First-principles data

ωB97M-V//ωB97X-D3(BJ) predicts that the gas-phase dissociative electron attachment e⁻ + CoCl2(NCMe) → CoCl2⁻ + MeCN (NCMe: acetonitrile) (remark: not checked against measurements) has a thermochemical threshold energy at 0 K of -1.68 eV.
B2GP-PLYP-D3(BJ)//ωB97X-D3(BJ) gives the gas-phase dissociative ionization e⁻ + Nb(vinyl)Cl4 → Nb(vinyl)Cl3⁺ (rearranged) + Cl + 2 e⁻ (remark: not checked against measurements) a thermochemical threshold energy at 0 K of 10.39 eV.
CCSD(T)//ωB97X-D3(BJ) predicts that the gas-phase dissociative electron attachment e⁻ + Cu(NMe2) → Cu⁻ + NMe2 (remark: not checked against measurements) has a thermochemical threshold energy at 0 K of 0.86 eV.
ωB97M-V//ωB97X-D3(BJ) gives the electron-induced ion-pair dissociation of gaseous Hf(SiH3)4 into SiH3⁻ and rearranged Hf(SiH3)3⁺ (remark: not checked against measurements) a thermochemical threshold energy at 0 K of 7.76 eV.
PBE0-D3(BJ)//ωB97X-D3(BJ) predicts that the YCl2(OH2) + Cl⁻ channel of DEA to gaseous YCl3(OH2) (remark: not checked against measurements) has a thermochemical threshold energy at 0 K of 2.00 eV.
r2SCAN-D4//ωB97X-D3(BJ) predicts that the gas-phase dissociative ionization e⁻ + GaH2(NEt2) → GaH2⁺ + NEt2 + 2 e⁻ (remark: not checked against measurements) has a thermochemical threshold energy at 0 K of 10.32 eV.
ωB97M-V//ωB97X-D3(BJ) predicts that the SnF2⁺ + Br + 2e⁻ channel in electron ionization of gaseous SnF2Br (remark: not checked against measurements) has a thermochemical threshold energy at 0 K of 12.05 eV.
r2SCAN-D4//ωB97X-D3(BJ) predicts that the gas-phase dissociative electron attachment e⁻ + SnEtCl2 → SnCl2 + C2H5⁻ (remark: not checked against measurements) has a thermochemical threshold energy at 0 K of 1.25 eV.
PBE0-D3(BJ)//ωB97X-D3(BJ) predicts that the AlCl(OSiH3)⁺ + Cl + 2e⁻ channel in electron ionization of gaseous AlCl2(OSiH3) (remark: not checked against measurements) has a thermochemical threshold energy at 0 K of 12.43 eV.
r2SCAN-D4//ωB97X-D3(BJ) predicts that the gas-phase ion-pair formation e⁻ + In(O)Me → InO⁻ + CH3⁺ + e⁻ (remark: not checked against measurements) has a thermochemical threshold energy at 0 K of 10.06 eV.
CCSD(T)//ωB97X-D3(BJ) gives the gas-phase ion-pair formation e⁻ + SiMe(OH) → Si(OH)⁺ + CH3⁻ + e⁻ (remark: not checked against measurements) a thermochemical threshold energy at 0 K of 9.73 eV.
PBE0-D3(BJ)//ωB97X-D3(BJ) gives the gas-phase dissociative electron attachment e⁻ + Al(nBu)Cl2 → AlCl2⁻ + nBu (remark: not checked against measurements) a thermochemical threshold energy at 0 K of 1.07 eV.
CCSD(T)//ωB97X-D3(BJ) gives the gas-phase dissociative electron attachment e⁻ + NEt3 → CH3CHN(CH2CH3)2⁻ + H (parent molecule: triethylamine) (remark: not checked against measurements) a thermochemical threshold energy at 0 K of 4.02 eV.
B2GP-PLYP-D3(BJ)//ωB97X-D3(BJ) gives the gas-phase dissociative ionization e⁻ + Si(OH)(OEt)3 → Si(OEt)3⁺ + OH + 2 e⁻ (remark: not checked against measurements) a thermochemical threshold energy at 0 K of 11.54 eV.
B2GP-PLYP-D3(BJ)//ωB97X-D3(BJ) gives the gas-phase dissociative ionization e⁻ + SiH3(Me-amd) → SiH2(Me-amd)⁺ + H + 2 e⁻ (Me-amd: N,N'-dimethylacetamidinato) (remark: not checked against measurements) a thermochemical threshold energy at 0 K of 8.12 eV.
r2SCAN-D4//ωB97X-D3(BJ) gives the gas-phase dissociative electron attachment e⁻ + InF2Br → InF2 + Br⁻ (remark: not checked against measurements) a thermochemical threshold energy at 0 K of -0.24 eV.
r2SCAN-D4//ωB97X-D3(BJ) gives the gas-phase dissociative ionization e⁻ + GeMe3(O2CH) → GeMe2(O2CH) + CH3⁺ + 2 e⁻ (remark: not checked against measurements) a thermochemical threshold energy at 0 K of 13.36 eV.
B2GP-PLYP-D3(BJ)//ωB97X-D3(BJ) gives the gas-phase dissociative electron attachment e⁻ + Si(OMe)3(OCH2CF3) → Si(OMe)3 + OCH2CF3⁻ (remark: not checked against measurements) a thermochemical threshold energy at 0 K of 2.94 eV.
CCSD(T)//ωB97X-D3(BJ) gives the gas-phase ion-pair formation e⁻ + Ga(vinyl)3 → Ga(vinyl)2⁺ + C2H3⁻ + e⁻ (remark: not checked against measurements) a thermochemical threshold energy at 0 K of 9.13 eV.
B2GP-PLYP-D3(BJ)//ωB97X-D3(BJ) gives the gas-phase dissociative electron attachment e⁻ + GaMe2(SMe) → GaMe2 + SMe⁻ (remark: not checked against measurements) a thermochemical threshold energy at 0 K of 1.86 eV.
B2GP-PLYP-D3(BJ)//ωB97X-D3(BJ) gives the TaCl3⁺ + I + 2e⁻ channel in electron ionization of gaseous TaCl3I (remark: not checked against measurements) a thermochemical threshold energy at 0 K of 10.59 eV.
ωB97M-V//ωB97X-D3(BJ) gives the SbOF⁺ + O + 2e⁻ channel in electron ionization of gaseous SbO2F (remark: not checked against measurements; unsure, as CCSD(T) disagrees) a thermochemical threshold energy at 0 K of 12.19 eV.
B2GP-PLYP-D3(BJ)//ωB97X-D3(BJ) predicts that the gas-phase ion-pair formation e⁻ + Ge(O)Me → GeMe⁺ + O⁻ + e⁻ (remark: not checked against measurements) has a thermochemical threshold energy at 0 K of 10.21 eV.
ωB97M-V//ωB97X-D3(BJ) gives the BH(NH3)⁺ + H + 2e⁻ channel in electron ionization of gaseous BH2(NH3) (remark: not checked against measurements) a thermochemical threshold energy at 0 K of 10.33 eV.